Calculated properties

crystal, space group, system, method, result
Al3Ga3PAs5, "R3, No. 146", -, LDA, effective mass of electrons 0.08 m0
In3N2P, "Cc, No. 9", "neutral P self-interstitial, supercell of 36 atoms", HSE, computed largest eigenvalue gap in the neighborhood of the Fermi level 0.353 eV; computed energy gap between occupied and unoccupied states 0.000 eV